DFT results

formula; symmetry; case; theory; remark; result
Al2Fe3Si; #164; -; PET-OMat-S (machine-learned potential); -; softest optical mode frequency at q = 0 (negative if unstable) 189.3 cm-1
Ru3Ti; #221; -; HISS+SOC; -; computed energy gap 0.0 eV
NbVSiGe; #25; -; GGA-PBEsol; -; mean atomic volume 15 Å^3/atom
Ni5Mo; #189; -; PET-OMat-S (machine-learned potential); -; incompressibility 216 GPa
ordered K0.5Rb0.5HF2; #97; external pressure of 4 GPa; GGA-PBEsol; -; static k value 5
PtY2P; #38; -; HSE; -; softest optical mode frequency at q = 0 (negative if unstable) 108.1 cm-1
Zn5CdSTe4Se; #8; -; GGA-PBEsol; -; "aggregate compressional wave velocity V_P 3.852 km/s; polycrystalline shear wave velocity 2.010 km/s; elastic Debye temperature θ_D 225.2 K"
AgAuSc; #107; +2% uniaxial strain parallel to [110]; GGA-PBEsol; -; "mean density of states in a window of roughly ±0.2 eV centred on E_F 0.375 states/eV per atom; average electron speed at the Fermi level 5.410 10⁵ m/s; elastic strain energy 4.113 meV per atom; uniaxial stress σ (positive in tension) 3.697 GPa"
ordered HgS0.25Se0.25Te0.5; #156; -; Stillinger-Weber (force field); -; "C44 15.25 GPa; VRH Poisson's ratio 0.350; aggregate compressional wave velocity V_P 2.946 km/s; polycrystalline shear wave velocity 1.416 km/s; elastic Debye temperature θ_D 152.7 K"
CdAu2SiSe2Te2; #5; -; GGA-PBEsol; doubtful; static k value 19
In3PAs2; P63mc; -; PET-MAD-S 1.6 (machine-learned potential); without LO-TO splitting; maximum zone-center phonon frequency (no LO-TO splitting) 316 cm-1
ordered Hf0.5Zr0.5Ge; #166; -; r²SCAN; -; "basal-plane ρλ 37.84 10⁻¹⁶ Ω m²; ρ_0 × λ (∥ c) 35.98 10⁻¹⁶ Ω m²"
ordered Cd0.25Zn0.75Se0.5S0.25Te0.25; #8; -; r²SCAN; -; mean Zn-site bond distance (CN = 4) 2.490 Å
Al2Mo3Fe; #156; -; LDA; "not the ground state; doubtful: it includes the strain energy of another functional's geometry"; formation energy from the elements -0.1 eV/atom
Mo3Ti2Ta; #123; -; HSE; -; mean atomic volume 16 Å^3/atom
LiCsS; #194; -; PET-OMAD-S (machine-learned potential); -; "shear modulus (VRH average) 11.85 GPa; polycrystalline Young's modulus (Hill) 30.44 GPa; C11 33.99 GPa; C12 19.61 GPa; C13 14.01 GPa; C33 49.79 GPa"
CuRh3; #123; -; GGA-PBEsol; -; "product of resistivity and electron mean free path, averaged over directions 6.132 10⁻¹⁶ Ω m²; basal-plane ρλ 5.422 10⁻¹⁶ Ω m²; ρ_0 × λ (∥ c) 8.306 10⁻¹⁶ Ω m²; VRH Poisson's ratio 0.282; aggregate compressional wave velocity V_P 5.988 km/s; polycrystalline shear wave velocity 3.299 km/s"
ordered Hf0.75Ti0.25C; #123; -; WC; -; formation energy from the elements -0.9 eV/atom
Pd3Fe; #139; -; GGA-PBEsol; -; softest optical mode frequency at q = 0 (negative if unstable) 146.0 cm-1
Ni3Cr; #221; keeping the CrIr3 lattice; GGA-PBEsol; -; "mean density of states in a window of roughly ±0.2 eV centred on E_F 1.664 states/eV per atom; average electron speed at the Fermi level 1.679 10⁵ m/s; spin polarisation in the vicinity of the Fermi level 83.84 %; largest atomic spin magnetic moment 2.782 μB"
InZr4; #87; -; HSE; -; mean atomic volume 23 Å^3/atom
B19 WIr; Pmma; +1.5% biaxial strain in the (100) plane; GGA-PBEsol; -; computed energy gap 0.0 eV
CuSnBi; P63mc; at 1 GPa; HSE; doubtful: it relaxed to a cell whose proportions differ from the given one's by over 8%; computed energy gap 0.0 eV
Al2GaYN4; #25; +1.2% uniaxial strain parallel to [010]; r²SCAN; -; computed E_g (direct) 2.948 eV